monoclinic Si (silicon) (space group P2₁/m, No. 11), (010)-oriented surface, H-terminated 5.8 Å slab / HSE06 / EA 2.67 eV
Rb2ZrCl2I4 (space group C2/m), (001) surface, 6.4 Å film / MS0 / EA 3.71 eV
BiF₂Cl, (001)-oriented film, approximately 14 Å thick, indexed in the ordered unit cell, with Br on the outermost F sites / r²SCAN / EA 4.50 eV
trigonal Li₂PbF₆ (lithium hexafluoroplumbate) (space group P3̄1m, No. 162), (112̄0)-oriented surface, 5.0 Å thick layer / HSE06 / EA 5.58 eV
MgCd2S3, (10-10) film, about 10 Å thick ({211} on the underlying cubic axes) / r²SCAN / EA 4.36 eV
(112̄0) trigonal Rb₂KAt₃ surface (space group P3̄m1, No. 164), 10.4 Å thick layer / HISS / EA 2.03 eV
(100) monoclinic Ba₂MgB₂S₆ surface (space group C2/m, No. 12), 9.9 Å thick layer / HISS+SOC / EA 1.98 eV
tetragonal Cs₂UO₄ (cesium monouranate) (space group I4/mmm, No. 139), (100)-oriented surface, 10.9 Å thick layer / r²SCAN / EA 2.24 eV
(010) orthorhombic LaO₂ surface (space group Amm2, No. 38), 5.6 Å thick layer / LDA / EA 3.00 eV
(100) monoclinic RbMgMnCl₆ surface (space group C2, No. 5), 13.0 Å thick layer / MS1 / EA 5.91 eV
cubic Cs₂TiF₆ (caesium hexafluorotitanate) (space group Fm3̄m, No. 225), (110)-oriented surface, 6.4 Å thick layer / PBEsol / EA 3.05 eV
(010) orthorhombic CsNa₂H₃ surface (space group Immm, No. 71), 9.5 Å thick layer / mBEEF / EA 0.78 eV